Calculated properties

crystal & space group & system & method & remark & result \\
\hline
Mo-Au compound MoAu4 & I4/m & - & PET-OMat-S (machine-learned potential) & - & cell volume per atom 17.4 Å³/atom \\
MgCu2O4 & Imma & N substituting for O (next to 2 Cu and 2 Mg), 6.25% N & r²SCAN & doubtful & density of states within about 0.4 eV of the Fermi energy 0.504 states/eV per atom; spin polarization P close to the Fermi level -42.35 %; net spin magnetisation per cell 2.344 μ_B; maximum atom-resolved spin moment 0.844 μ_B \\
Pd-Ag-Al compound Pd3Ag2Al & C2/m & neutral Ag monovacancy (site 3 of 3), vs. pure elements, 36 atoms/cell & r²SCAN & - & formation energy 1.33 eV \\
indium cadmium gallium fluoride InCdGaF6 & P312 & substitutional O on the F site, substituted fraction x = 1/18 & r²SCAN & doubtful: the result may have an error that comes from the set-up or the analysis & maximum atom-resolved spin moment 0.164 μ_B \\
SrYAuSe3 & P21/m & - & r²SCAN & - & cell volume per atom 26.1 Å³/atom \\
Cd5S2Se2Te & Cm & (010) facet, 8.6 Å thick & SCAN+rVV10 & - & ionisation energy 5.96 eV \\
titanium vanadium indium carbide TiVInC & P-3m1 & neutral Ti monovacancy, vs. pure elements, 32 atoms/cell & r²SCAN & - & formation energy 4.87 eV \\
GeSi11C2 & Cm & neutral Si-on-C antisite (site 2 of 2), 28-atom cell, from the pure elements & SevenNet-l3i5 (machine-learned potential) & - & formation energy -0.36 eV \\
Mg2Cd3S4Se & R3m & (11-20) facet, 4.1 Å thick & PBEsol & - & computed VBM–CBM gap 2.27 eV \\
magnesium cadmium sulfide MgCdS2 & Cm & - & LDA & - & average electron effective mass 0.19 m_e \\
potassium silver titanium selenide K2Ag2TiSe4 & C222 & neutral Se on the Ag site (site 2 of 2), vs. pure elements, 36 atoms/cell & SOGGA & doubtful: it includes the strain energy of another functional's geometry & formation energy 1.64 eV \\
Y-Ni-Cu compound Y2Ni3Cu & P63/mmc & neutral Cu on the Y site, cell size N_atoms = 36 & r²SCAN & - & density of states within about 0.4 eV of the Fermi energy 0.581 states/eV per atom \\